Simulation summary

compound, case, method, remark, result
"aqueous Si(NH2)3-N(CH3)SiH3 + HF + H3O⁺ reaction (Si–N cleavage, SiCN cluster model)", "3 more waters included explicitly, 1 mol dm⁻³ etchant with its components already associated, proceeds associatively", ωB97M-V/SMD//B3LYP-D4, this method missed its lab check, electronic energy of the seventh transition state relative to the separated reactants (Si-N breaks) -201.7 kJ/mol
monoclinic zirconium dioxide, "N incorporated on the O sublattice adjacent to Si incorporated on the Zr sublattice, charge 0, spin 1/2, on the O site with 4 Zr at a mean 2.21 Å, about C1 symmetry, nucleus: Zr with 6 O at 2.03 to 2.26 Å and 1 N at 2.46 Å, 2.46 Å from the atom with the most spin", PBEsol on HSE06 geometries, this charge is never the stable one; the isotropic part lacks core polarization, ⁹¹Zr anisotropic hyperfine coupling constant b (A∥ = a + 2b) -3.04 MHz